Computed values

PBEsol on rescaled r2SCAN geometries run on Cu (space group Fm-3m), cleavage through a sheet of Ag on Cu sites in the (111) plane, 2.01 Ag per nm² or 1 per 9 primitive cells of the plane, neutral cell, cut between atomic planes 2.06 Å apart (remark: the same calculation in r2SCAN missed its lab check) finished: change in relaxed cleavage energy per silver atom (energy of segregation from the crystal to the cleaved surface, negative means embrittlement) = -0.53 eV, relative change in relaxed cleavage energy compared with the pristine crystal = -5.2 %